The (010) facet of CuAlTeS [#9] was studied in HSE06, as a correction to r²SCAN+rVV10, where its IP (HSE06) equals 5.92 eV and its electron affinity χ calculated with HSE06 equals 3.41 eV.
Within HSE06, as a correction to r²SCAN, the (110) facet of CuAlTeSe [#24] is found to have an IP (HSE06) of 5.76 eV and an electron affinity χ calculated with HSE06 of 3.88 eV.
Within HSE06, as a correction to r²SCAN+rVV10, the (102) facet of defect chalcopyrite CdGa2Te4 is found to have an IP (HSE06) of 5.70 eV and a HSE06 electron affinity of the most stable surface of 3.87 eV.
Within HSE06, as a correction to r²SCAN+U+rVV10, the (01-12) facet of ilmenite-type MnGeO3 is found to have an IP (HSE06) of 6.35 eV and an electron affinity χ calculated with HSE06 of 2.77 eV.
Within HSE06, as a correction to r²SCAN+rVV10, the (100) facet of wurtzite-derived Mg2SbN3 [#36] is found to have an IP (HSE06) of 5.47 eV and a HSE06 electron affinity of the most stable surface of 2.57 eV.
Within HSE06, as a correction to r²SCAN+rVV10, the (001) surface of ScInS3 [I41/amd] (atoms: as cut) is found to have an IP (HSE06) of 6.02 eV and an electron affinity χ calculated with HSE06 of 3.53 eV.
Within HSE06, as a correction to r²SCAN+rVV10, the (110) facet of CuCd2GaTe4 [#121] is found to have an IP (HSE06) of 5.41 eV and an electron affinity χ calculated with HSE06 of 3.90 eV.
Within HSE06, as a correction to r²SCAN+rVV10, the (0001) surface of InNbO3 [R-3] is found to have an IP (HSE06) of 4.23 eV and a HSE06 electron affinity of the most stable surface of 3.13 eV.
Within HSE06, as a correction to r²SCAN+rVV10, the (0001) facet of K2NbF6 [#164] is found to have an IP (HSE06) of 4.29 eV and an electron affinity χ calculated with HSE06 of 1.86 eV.
Within HSE06, as a correction to r²SCAN+rVV10, the (100) facet of Li2SnTeO6 [#34] is found to have an IP (HSE06) of 9.17 eV and a HSE06 electron affinity of the most stable surface of 4.62 eV.
Within HSE06, as a correction to r²SCAN+rVV10, the (001) surface of Ag2CdSiTe4 [I-42m] is found to have an IP (HSE06) of 5.00 eV and an electron affinity χ calculated with HSE06 of 3.75 eV.
The (0001) surface of InGeTe3 [R-3] was studied in HSE06, as a correction to r²SCAN+rVV10, where its IP (HSE06) equals 5.56 eV and its electron affinity χ calculated with HSE06 equals 4.54 eV.
The (21-34) facet of Sr3MoO6 [#148] was studied in HSE06, as a correction to r²SCAN+rVV10 (remark: about 0.5 eV less on a face of like energy), where its IP (HSE06) equals 5.73 eV and its electron affinity χ calculated with HSE06 equals 1.79 eV.
Within HSE06, as a correction to r²SCAN+rVV10, the (100) facet of beta-NaGaO2 (atoms: as cut) is found to have an IP (HSE06) of 7.25 eV and an electron affinity χ calculated with HSE06 of 2.56 eV.
Within HSE06, as a correction to r²SCAN+rVV10, the (114) surface of CuGa3As2Te2 [P-4m2] (against: water) is found to have an IP (HSE06) of 5.00 eV and an electron affinity χ calculated with HSE06 of 3.91 eV.
Within HSE06, as a correction to r²SCAN, the (10-10) facet of β-SrAl2O4 [#173] (remark: a learned potential puts a cut that couldn't be used 0.19 J/m² lower) is found to have an IP (HSE06) of 7.23 eV and an electron affinity χ calculated with HSE06 of 1.40 eV.